First-principles data

La2SnI2 (P-3m1), Ar_{i}⁰, 35-atom cell, from the pure elements by r2SCAN+D3(BJ) → E_f 0.85 eV
BaSrBiSbO6 (R3), Rb_{Ba}, 1 in 4 by MACE-MPA-0 (machine-learned potential) → substitutional energy 3.04 eV
ScNbCo2Sb2 (100) (Pmn21), 10.5 Å film by PET-OMat-S (machine-learned potential) → surface energy per unit area 1.55 J/m^2
Sc2Ge3S3Te3 (R3m), Mn_{Sc} (3-fold site), 1 in 6 by r2SCAN+rVV10 → substitutional energy 1.94 eV
ScAlN2 (11-20) (P3m1), 8.3 Å film by SCAN → calculated minimum direct band gap 2.680 eV
KErTe2 (11-20) (R-3m), 4.4 Å film by LDA+U+SOC → largest local magnetic moment (spin contribution) 2.804 μ_B, largest single-atom μ_orb (magnitude) 4.719 μ_B
Ge7SSe5Te (Cm), neutral H interstitial, 42-atom cell, from the pure elements by r²SCAN (remark: doubtful: it includes the strain energy of another functional's geometry) → E_f 1.34 eV
Sc6Al2CO (Fm-3m), Al_{i}⁰, 30-atom cell, from the pure elements by HSE06 (remark: doubtful: it includes the strain energy of another functional's geometry) → E_f 3.69 eV
Li3OsO4 (C2/m) by N12 (remark: not the ground state) → magnetic moment per atom 0.26 Bohr magnetons per atom
Ti2Ag (I4/mmm), Ta_{Ag}, 1 in 9 by PBEsol → density of states within about 0.4 eV of the Fermi energy 0.842 states/eV per atom
Hf4RuRh3 (100) (I4/mmm), 4.5 Å film by LDA → density of states within about 0.2 eV of the Fermi energy 0.646 states/eV per atom
VCr (110) (Imma), 3.5 Å film by LDA (remark: doubtful: it includes the strain energy of another functional's geometry) → surface energy per unit area 3.63 J/m^2